Within BLYP, the (10-10) surface of In [P63/m] (10.1 Å film) is found to have a work function of 3.37 eV. As measured, In (tetragonal, In type, I4/mmm) has a work function of 4.08 eV.
tetragonal Hf<sub>2</sub>TaGe<sub>2</sub> (hafnium tantalum germanide) [P4/mbm, No. 127] was studied in PBEsol, where its compression modulus equals 168 GPa.
Hf2Ta3VC6 [P3m1] was studied in r²SCAN, where its length of lattice vector a equals 3.171 Å and its cell parameter along the c axis equals 15.40 Å.
A (110) film of MnFeAl2 (about 8 Å thick) was studied in PBEsol, where its N(E) within ~0.2 eV of E<sub>F</sub> equals 0.730 states/eV per atom, its spin polarization near E<sub>F</sub> equals -40.25 % and its largest local magnetic moment (spin contribution) equals 2.835 μ_B.
Within r²SCAN, a neutral missing Sn atom (site 1 of 3) in orthorhombic ordered Sn<sub>0.75</sub>Ge<sub>0.25</sub>O<sub>2</sub> [Pmmm, No. 47] (cell size N<sub>atoms</sub> = 24) is found to have a total spin moment per cell of 4 μ_B and a largest local magnetic moment (spin contribution) of 0.573 μ_B.
A nanosheet of rhombohedral Po<sub>3</sub>Bi<sub>2</sub> [R-3m, No. 166] (thickness 1 layer) was studied in rev-vdW-DF2, where its electron affinity χ equals 4.63 eV.
an orthorhombic intermetallic La<sub>3</sub>Cu(100) slab [Imm2, No. 44] (9.0 Å thick film) was studied in HISS, where its N(E) within ~0.2 eV of E<sub>F</sub> equals 0.861 states/eV per atom.
A neutral missing S atom (site 6 of 7) in monoclinic W<sub>3</sub>TaS<sub>7</sub>Se [Pm, No. 6] (24-atom supercell, elemental reference states) was studied in BEEF-vdW (remark: doubtful: it includes the strain energy of another functional's geometry), where its defect formation energy equals 3.12 eV.
monoclinic ordered Ta<sub>0.625</sub>Nb<sub>0.375</sub>Co [Cm, No. 8] was studied in HSE06 (remark: doubtful: it includes the strain energy of another functional's geometry), where its ΔH<sub>mix</sub> relative to TaCo (Cmcm) and NbCo (Cmcm) equals -0.443 meV/atom.
Within r²SCAN, the (001) face of orthorhombic SrSeO<sub>4</sub> (strontium selenate) [Cmcm, No. 63] (11.3 Å thick film) is found to have a valence band maximum below the vacuum level of 7.57 eV.
Within PBEsol, Mg14YMn [No. 187] is found to have a length of lattice vector a of 6.404 Å and a cell parameter along the c axis of 10.13 Å.
Li4H16As3PC4O12 [P1] was studied in SCAN+rVV10 (remark: doubtful: it includes the strain energy of another functional's geometry), where its ΔH<sub>mix</sub> relative to LiH<sub>4</sub>PCO<sub>3</sub> (P21/c) and LiH<sub>4</sub>AsCO<sub>3</sub> (P21/c) equals 0.511 meV/atom.
A Sb dopant on a S site (next to 3 Cd and 1 Hg) in trigonal HgCd<sub>5</sub>S<sub>2</sub>Se<sub>4</sub> [P3, No. 143] (8.33% Sb doping) was studied in HSE06, where its computed widest gap in the density of states around E<sub>F</sub> equals 0.979 eV and its computed HOMO-LUMO energy gap ΔE<sub>HL</sub> equals 0.000 eV.
The (100) face of tetragonal ZrMn<sub>2</sub>B<sub>2</sub> (zirconium manganese boride) [I4/mmm, No. 139] (6.7 Å thick film) was studied in r²SCAN, where its average nearest-neighbor distance ⟨d<sub>NN</sub>⟩ equals 2.066 Å, its film thickness (nucleus to nucleus) equals 5.503 Å and its minimum distance between any two atoms equals 1.676 Å.
A Sr dopant on a Ba site in tetragonal Ba<sub>2</sub>IrPt<sub>3</sub>Ge<sub>4</sub> (barium iridium platinum germanide) [P-4m2, No. 115] (substituted fraction x = 1/8) was studied in r2SCAN+SOC, where its N(E) within ~0.4 eV of E<sub>F</sub> equals 0.523 states/eV per atom.
rhombohedral La<sub>2</sub>CoSi (lanthanum cobalt silicide) [R3m, No. 160] was studied in SevenNet-l3i5 (machine-learned potential) (remark: doubtful: it relaxed to a cell whose proportions differ from the given one's by over 8%), where its compression modulus equals 44 GPa.
Within r²SCAN, a neutral S vacancy (site 1 of 6) in MgCd2S3 [Cm] (36-atom cell) is found to have a computed widest gap in the density of states around E<sub>F</sub> of 2.078 eV and a computed HOMO-LUMO energy gap ΔE<sub>HL</sub> of 2.078 eV.
Within HSE06, rhombohedral Ga<sub>3</sub>In<sub>4</sub>As<sub>4</sub>Sb<sub>3</sub> [R3m, No. 160] is found to have a computed HOMO-LUMO energy gap ΔE<sub>HL</sub> of 0.000 eV.
tetragonal K<sub>3</sub>VO<sub>8</sub> (potassium vanadium oxide) [I-42m, No. 121] was studied in DD-PBE0 (remark: doubtful), where its computed widest gap in the density of states around E<sub>F</sub> equals 5.078 eV.
Within r²SCAN, a Re dopant on a W site (next to 3 Mo, 2 Nb and 3 W) in monoclinic ordered NbW<sub>2.5</sub>Mo<sub>2.5</sub> [C2/m, No. 12] (6.67% Re doping) is found to have a N(E) within ~0.4 eV of E<sub>F</sub> of 0.462 states/eV per atom.
An Ir dopant on an Al site (next to 9 Al and 3 Mn) in rhombohedral Al<sub>8</sub>Mn<sub>5</sub> (substituted fraction x = 1/16) was studied in HSE06, where its N(E) within ~0.4 eV of E<sub>F</sub> equals 0.351 states/eV per atom, its spin polarization near E<sub>F</sub> equals -21.82 %, its total spin moment per cell equals 35.37 μ_B and its largest local magnetic moment (spin contribution) equals 4.049 μ_B.
Within HSE06, monoclinic intermetallic LaRuSn [C2/m, No. 12] (remark: doubtful: it includes the strain energy of another functional's geometry) is found to have a formation energy per atom of -0.68 eV atom⁻¹.
Within PBEsol+DMFT, triclinic Mn<sub>3</sub>Al<sub>8</sub>CdSi (manganese aluminum cadmium silicide) [P1, No. 1] (near configuration) is found to have a largest long-lived d-shell local moment in the paramagnetic state of 1.286 μ_B and a maximum instantaneous local moment of a d shell of 2.284 μ_B.
Within rev-vdW-DF2, a neutral missing Cu atom in orthorhombic intermetallic ZrCuGa [Imm2, No. 44] (cell size N<sub>atoms</sub> = 24) is found to have a N(E) within ~0.4 eV of E<sub>F</sub> of 0.686 states/eV per atom.
Within LDA, a neutral missing Zn atom in hexagonal CaZnSi (calcium zinc silicide) [P6<sub>3</sub>/mmc, No. 194] (cell size N<sub>atoms</sub> = 24) is found to have a N(E) within ~0.4 eV of E<sub>F</sub> of 0.305 states/eV per atom.
A nanosheet of rhombohedral MgI<sub>2</sub> (magnesium diiodide) [R-3m, No. 166] (thickness 1 layer) was studied in HISS, where its computed bandgap energy equals 5.07 eV.
Within HSE06, orthorhombic intermetallic Nb<sub>8</sub>Pt [Fmmm, No. 69] is found to have a computed bandgap energy of 0.00 eV.
Within vdW-DF3-opt1, an orthorhombic bismuth fluoride(100) slab (9.8 Å thick film) is found to have a computed min. direct gap of 4.603 eV.
Within r²SCAN, orthorhombic KAg<sub>3</sub>Cl<sub>6</sub> (potassium silver chloride) [Cmmm, No. 65] is found to have a N(E) within ~0.4 eV of E<sub>F</sub> of 0.363 states/eV per atom.
Within v2-sregTM, a neutral Nb vacancy in NbV2 [Fd-3m] (24-atom cell) (remark: doubtful: the average over energy may be far from the value at the Fermi level itself, and can even change the other way) is found to have a N(E) within ~0.4 eV of E<sub>F</sub> of 1.311 states/eV per atom.
Within PBEsol, a Lu dopant on a Ti site in rhombohedral barium titanium oxide [R3m, No. 160] (substituted fraction x = 1/7) is found to have a length of lattice vector a of 5.693 Å, a cell parameter along the c axis of 6.987 Å, a mean dopant-site bond length (CN = 6) of 2.162 Å and a relative change in volume per atom of 2.998 %.
Within vdW-DF, a monoclinic intermetallic MoIr<sub>4</sub>Cu<sub>3</sub>Al<sub>4</sub>(100) slab [C2, No. 5] (12.2 Å thick film) is found to have a N(E) within ~0.2 eV of E<sub>F</sub> of 0.555 states/eV per atom.